First-principles data

Zn diffusion along the coincidence interface of Cu(111) with N-terminated WC-type TaN(0001), matched at 4:3 surface cells, rotated by 30°, TaN strained by -0.6% and -0.6%
functional: r2SCAN
remark: this method missed its lab check; an idealized interface
segregation energy, E_seg, with respect to the most stable bulk site in Cu (negative for attraction): -0.05 eV

bare β-Si3N4(0001), C atom (bonded to 3 H and Si; one of 2 alike) of intact adsorbed SiMe2(NMe2)2, coverage 0.67 per nm²
functional: r²SCAN on r²SCAN+rVV10 geometries
remark: the surface is metastable, as it has a lower form; at best metastable, as a reacted form is lower
ground-state QTAIM charge of C: -0.70 e
final-state Bader charge of C, including the core-hole charge: -1.38 e
gain in QTAIM electron population of the adsorbate due to the core hole (exaggerates the charge transfer): 0.16
peak-to-peak variation of the initial-state carbon 1s shift among like atoms: 0.09 eV

pristine Ru(10-10), ordered monolayer of the carboxylic acid C9H18O2 (R-COOH → RCOO* + ½ H2, R = octyl)
functional: rev-vdW-DF2
remark: this kind of calculation missed its lab check
grafting density that minimizes the energy per molecule (candidates 3.49 and 4.36): 4.36 molecules/nm²

amorphous In-Zn-O with In:Zn = 1:1, O atom (bonded to 3 In and 1 Zn at 1.99 to 2.28 Å), non-defective cell, melt-quench realization 5
functional: HSE06 on r²SCAN geometries
remark: such values missed their lab check; a learned potential made the glass
¹⁷O C_Q: -2.07 MHz

MoN (Pnma), Li migration by the vacancy mechanism, on Mo's site, paired with a vacancy of Mo, axes b < c < a
functional: r2SCAN
remark: not checked against measurements; the perfect host can distort, which makes this less sure; a structure wasn't relaxed in its final electronic state; activation energies built on it missed their lab check
diffusion barrier along [010]: 2.36 eV
upper bound on E_m for in-plane migration in (100): 2.66 eV
upper limit on the migration energy for diffusion in all three dimensions: 3.25 eV
energy of the highest solute–vacancy exchange transition state above the lowest-energy solute–vacancy pair: 0.92 eV

parallel bilayer of H-WTe2 on HfS2 sliding from AbC AbA to AbC BcB stacking, anion positions in capital letters, lowest plane first, strained to remove the lattice mismatch
functional: HSE06-D3(BJ) on r²SCAN+rVV10 geometries
remark: not checked against measurements; rough, as the gap is nearly or fully closed
change in the electrostatic potential step (top vacuum minus bottom vacuum): -58.7 mV
2D switchable OOP polarization (half the absolute change in dipole moment per area): 0.260 pC/m

perovskite-phase SrHfO3 with Na occupying 1 of the Sr sites and F occupying 1 of the O sites in 8 formula units, most stable configuration found, stress-free, Pm symmetry, pseudocubic setting (a ≤ b ≤ c)
functional: LDA
remark: the same calculation in PBEsol on the r2SCAN+rVV10 structure missed its lab check
a-axis high-frequency permittivity ε_∞: 4.39
electronic dielectric constant ε_∞ along b: 4.25
clamped-ion dielectric constant in the c direction: 4.37

AlH(CH3)2* → Al(CH3)2* + H* on Al/Ir-terminated IrAl(110) with 7.8 preadsorbed CH3 per nm², surface cell area 1.02 nm²
functional: optB88-vdW//rev-vdW-DF2
remark: the same calculation in rev-vdW-DF2 missed its lab check on clean surfaces' barriers; the surface itself rearranges; the layer rearranges into a higher form than its reference, and a lower one may exist; the clean surface was searched harder than the layer; it binds differently on the clean surface; the clean surface's value is doubtful
change in transition-state energy from the clean surface, with both energies relative to the gas: 2.92 eV

amorphous In-Ga oxide (In:Ga = 1:2), O atom (bonded to 1 In and 2 Ga at 1.85 to 2.30 Å), defect-free, quenched sample 3
functional: HSE06 on r²SCAN geometries
remark: such values missed their lab check; a learned potential made the glass
¹⁷O C_Q: 6.41 MHz

BiSbTe3 (P2/m, monoclinic), Sb-site Y, chemically ordered alloy, elemental reservoirs (Δμ_i = 0 for all species)
functional: r²SCAN+rVV10 with HSE06 band edges
remark: an unsure finite-size correction; not checked against measurements
ΔH_f (E_F = E_VBM + E_g/2): -3.66 eV
energetically most favorable charge state, Fermi level halfway between VBM and CBM: 0.00 e

gaseous Sc(NEtMe)2(OH)⁺, doublet, rearranged, cation of: bis(ethylmethylamido)(hydroxo)scandium
functional: ωB97X-D3(BJ)
zero-point energy correction: 6.332 eV

gaseous IrO(EtCp)(CO)
functional: ωB97X-D3(BJ)
molecular dipole moment: 5.57 D

zincblende AlP (F-43m, cubic), P-site Te
functional: r²SCAN with HSE06 band edges + a hydrogenic model with r²SCAN's band mass
remark: this method missed its lab check
(0/+1) level relative to the valence band maximum: 2.23 eV
(0/+1) level's depth below the conduction band minimum: 0.05 eV

zincblende ZnS (F-43m, cubic), S-site P, M_tot = 0 μ_B at q = +3, M_tot = 1 μ_B at q = +2
functional: HISS
remark: it has rearranged away from the named sites; a lower electronic state was found; one charge is never the lowest (negative U); one vibration describes it poorly; such values missed their lab check
Huang–Rhys factor for lattice relaxation after the charge-state change +2 → +3, evaluated in charge state +3: 41
energy of the effective phonon mode at charge +3, 1D configuration coordinate for the +3/+2 transition: 34 meV
Huang–Rhys factor for lattice relaxation after the charge-state change +3 → +2, evaluated in charge state +2: 100
energy of the effective phonon mode at charge +2, 1D configuration coordinate for the +3/+2 transition: 24 meV
free-to-bound emission linewidth at 0 K (electron capture in charge state +3): 0.33 eV

Si2N2O (Cmc21), Co on Si's site, charge -2, spin 3/2, about C1 symmetry, nucleus: N with 2 Si at 1.65 Å and 1 Co at 1.96 Å, 1.96 Å from the atom with the most spin, the higher in isotropic coupling's size of 2 such
functional: HSE06
¹⁴N isotropic hyperfine coupling constant: 5.08 MHz
¹⁴N dipolar HFCC A_dip (A∥ = A_iso + 2A_dip): 0.84 MHz
¹⁴N nuclear quadrupole coupling constant: -1.26 MHz
asymmetry parameter of the electric-field-gradient (EFG) tensor: 0.87
site spin magnetisation (Voronoi-cell integration): 0.055 electrons
atomic s spin population ρ_s (PAW sphere): 0.005 electrons

AlN, Al-site Hf paired with Al-site Zn, charge -1, spin 1/2, about Cs symmetry, nucleus: N with 4 Al at 1.87 to 1.90 Å, 3.66 Å from the atom with the most spin, mean of 2 alike
functional: DD-PBE0 on HSE06 geometries
remark: the sign means little, as η is near 1
¹⁴N nuclear quadrupole coupling constant: -0.12 MHz

polar orthorhombic (Pca21) Hf0.5Zr0.5O2 with Cr on 18.8% of the cation sites and compensating vacancies on 4.69% of the O sites, stress-free, one quasi-random Hf13Zr13Cr6O61 cell, uniform polarization reversal with oxygen crossing the cation planes, through Pbcm
functional: r2SCAN
remark: the same calculation in r2SCAN+rVV10 missed its lab check; an electronic state is unsure; real films switch at far lower fields
intrinsic switching field from the maximum slope of the energy path, forward: 17.7 MV/cm
backward-switching intrinsic E_c, from the steepest gradient of the energy–polarization path: 25.2 MV/cm

hydroxylated α-Al2O3(0001), with 15.3 bridging OH per nm², N atom (in a molecule with no bond to the surface; bonded to 2 C and Ta; N-C 1.45 Å, N-Ta 1.98 Å) of intact adsorbed Ta(NMe2)5, coverage 0.73 per nm²
functional: PBEsol ΔSCF on r²SCAN+rVV10 geometries
remark: its lab check passed, but had no case like this
BE(N 1s) relative to E_vac of the surface prior to adsorption (single-line experimental calibration): 402.84 eV

Si diffusion along the coincidence interface of W(001) with TiN(001), 8:9 surface unit cells, twist angle 45°, in-plane strain in TiN of -0.2% and -0.2%
functional: r2SCAN
remark: this method missed its lab check; an idealized interface
segregation energy, E_seg, with respect to the most stable bulk site in W (negative for attraction): -1.91 eV

GaN, Ga-site Sn paired with a missing Ga atom, charge +1, spin 3/2, about Cs symmetry, nucleus: N with 3 Ga at 1.93 to 1.95 Å, 3.63 Å from the atom with the most spin
functional: HSE06
remark: the ground state is unsure
¹⁴N isotropic hyperfine coupling constant: 11.8 MHz
¹⁴N dipolar HFCC A_dip (A∥ = A_iso + 2A_dip): 12.9 MHz
¹⁴N nuclear quadrupole coupling constant: 4.25 MHz
asymmetry parameter of the electric-field-gradient (EFG) tensor: 0.01
site spin magnetisation (Voronoi-cell integration): 0.857 electrons
atomic s spin population ρ_s (PAW sphere): 0.023 electrons

intermediate in the gas-phase formation of Rh(CH3)3 and Al(CH3)2Cl from Rh(CH3)2Cl and Al(CH3)3 via ligand exchange, singlet state, after bond formation but before bond cleavage
functional: PBE0-D3(BJ)//ωB97X-D3(BJ)
remark: not checked against measurements
H(298 K) − ΣH(free reactants, 298 K): -182.2 kJ/mol

surface reaction MoH2_ads + H_ads → MoH_ads + H2_ads on Si-terminated Mo5Si3(110)
functional: rev-vdW-DF2
remark: this method puts whole depositions too far uphill
reaction energy with each species adsorbed separately: 0.97 eV

H3O⁺-assisted Si–O bond cleavage by HF in the low-k organosilicate cluster model Si(OSiH3)2(CH3)-OSiH3 in aqueous solution, 3 additional explicit water molecules, 1 M preassociated etchant, associative pathway
functional: ωB97M-V/C-PCM//B3LYP-D4
remark: this method missed its lab check
ΔG‡ at 25 °C (maximum rise in G from the reactants or any prior minimum): 100.0 kJ/mol
log10(k_Eyring/s⁻¹) per bond at 25 °C with 1 mol/L pre-associated etchant: -4.7

amorphous InGaZnO_x (In/Ga/Zn molar ratio 1/3/6), Ga atom (bonded to 4 O; 3.58 Å from the defect) at interstitial H (charge +1; as a hydroxyl; nearest metals Zn at 2.4 Å, Zn at 2.4 Å, Zn at 2.6 Å, Ga at 2.8 Å and Zn at 2.8 Å)
functional: HSE06 on r²SCAN geometries
remark: such values missed their lab check; a learned potential made the glass; includes a lasting rearrangement of the glass
quadrupole interaction constant C_Q of the ⁷¹Ga nucleus: 28.2 MHz

MoSi2 (I4/mmm, tetragonal), (001) cleavage through a layer of substitutional Nb on Mo sites, C11b structure with 2.44 Nb atoms per nm² (equivalently 1 per 4 2D primitive cells), neutral cell, separation between planes 1.33 Å apart, both cleavage faces terminated by Si
functional: PBEsol on rescaled r²SCAN geometries
remark: not checked against measurements
relaxed ΔW_sep per Nb atom (bulk-to-surface E_seg, negative if embrittling): -0.37 eV
relative change in relaxed cleavage energy compared with the pristine crystal: -2.7 %
relaxed W_sep (total for the two surfaces): 5.13 J/m2

gaseous FeF3, name: iron trifluoride
functional: binary-encounter-Bethe (BEB) theory on G0W0 levels//ωB97X-D3(BJ)
remark: not checked against measurements
electron-impact total ionization cross section (TICS) at 200 eV: 6.39 Å²
electron-impact total ionization cross section (TICS) at 500 eV: 4.39 Å²
electron-impact total ionization cross section (TICS) at 1000 eV: 2.85 Å²

tungsten interstitial in amorphous Zr2Al2O7, charge state q = +1, electron chemical potential at midgap, average over the cells' most stable sites
functional: PBEsol on r²SCAN geometries
remark: not checked against measurements; a learned potential made the glass
heat of solution relative to bulk W: 3.21 eV
E_sol (ref. free W atom): -5.94 eV

isolated system of one neutral iron atom and one neutral tungsten atom, lowest state identified, atoms colliding head-on, vs. initial relative kinetic energy
functional: scalar-relativistic CCSD(T)
remark: not checked against measurements; lacks spin-orbit coupling, which matters here; a point of its curve is missing; less sure, as one determinant describes the pair poorly
turning-point distance for a collision energy of 3 eV: 1.561 Å

a Si vacancy near the interface of Al2O3 on 4H-SiC(0001), 5.9 Å into the 4H-SiC from interface 1, the Si face, (0001), of 4H-SiC against Al2O3, at a site bonded to 4 C
functional: HSE06
remark: one site in one model; this method missed its lab check
E(-1/-2) − E_V in terms of the 4H-SiC valence band edge: 2.42 eV
-1/-2 defect level measured down from the conduction-band bottom of 4H-SiC: 0.72 eV
thermodynamic transition level ε(-1/-2) relative to the valence band maximum of amorphous Al2O3: 3.91 eV
energy from the -1/-2 transition level up to the amorphous Al2O3 CBM: 1.53 eV
E(-2/-3) − E_V in terms of the 4H-SiC valence band edge: 2.70 eV
-2/-3 defect level measured down from the conduction-band bottom of 4H-SiC: 0.43 eV

N diffusion along the Σ7 (321)[-111] symmetric tilt grain boundary in bcc Mo
functional: RPBE
remark: the same calculation in r2SCAN missed its lab check
energy of substitutional N above the most favourable N configuration there: 1.21 eV
energy of the N interstitial relative to the lowest-energy N configuration there: 0.00 eV

amorphous InGaZnO_x (In/Ga/Zn molar ratio 1/4/1), In atom (bonded to 5 O and 1 H; to 6 O without the defect; 1.87 Å from the defect) at an O vacancy holding one H (charge +1; as H on metal; the missing O was bonded to 1 In, 1 Ga and 1 Zn; nearest metals Ga at 1.9 Å, In at 2.1 Å, Zn at 2.2 Å, Ga at 3.5 Å and Zn at 3.6 Å)
functional: HSE06 on r²SCAN geometries
remark: such values missed their lab check, which had only other elements; a learned potential made the glass
QCC C_Q for In-115: 176 MHz

the reaction chd* → cyclo[CH2CHCHCHCHCH]* + H* on Rh(111) precovered with 1.9 (MeCp) per nm², 1.57 nm² cell, chd: 1,3-cyclohexadiene
functional: harmonic transition-state theory on rev-vdW-DF2
remark: this method missed its lab check on clean surfaces' barriers; any barrier to entering the layer is left out; the saddle is mainly another motion than the bond's breaking; may be too fast, as any rise to the separated fragments isn't counted
log10 of the probability of reaction per impinging gas molecule at 300 °C, provided the layer does not block it: 0.0